trizinc diantimonide (Zn3Sb2) (space group C2/m) was studied in DFT-r2SCAN, where its shortest Sb–neighbor distance in the first coordination shell equals 2.580 angstrom and its maximum first-shell Sb–neighbour separation r_max equals 3.433 angstrom.
Within DFT-r2SCAN, Ga8P4As3Sb (space group P3m1) (remark: doubtful: the k-mesh, or the interpolation on it, may be too coarse) is found to have a shortest Sb–neighbor distance in the first coordination shell of 2.531 angstrom and a maximum first-shell Sb–neighbour separation r_max of 2.641 angstrom.
Within DFT-r2SCAN, antimony telluride (Sb2Te3) (space group R-3c) (remark: doubtful: the cells may differ in a second way, such as a distortion that only some of them made, so their differences needn't come from the stated change) is found to have a shortest Sb–neighbor distance in the first coordination shell of 3.021 angstrom.
GaAlIn8P6Sb4 (space group C2) was studied in DFT-HSE06, where its shortest Sb–neighbor distance in the first coordination shell equals 2.636 angstrom and its maximum first-shell Sb–neighbour separation r_max equals 2.773 angstrom.